SevenNet-0 (machine-learned potential) run on half-Heusler ScNiBi (F-43m), -0.8% biaxial strain in the (001) plane finished: minimum optical phonon frequency ω_min at the Γ point (imaginary modes negative) = 137.6 1/cm